DFT results

optB88-vdW predicts that TiMoCo₄ intermetallic [F4̄3m, No. 216] (uniaxially strained by +1% along [111]) has a mean density of states in a window of roughly ±0.2 eV centred on E_F of 1.761 states/eV per atom. DFT (PBEsol) predicts that ZrAg5Sn2 [Pmm2] (+2% biaxial strain in the (100) plane) has a mean density of states in a window of roughly ±0.2 eV centred on E_F of 0.451 states/eV per atom, a strain energy per atom of 6.918 meV per atom and a mean biaxial stress (tension positive) of 2.772 GPa.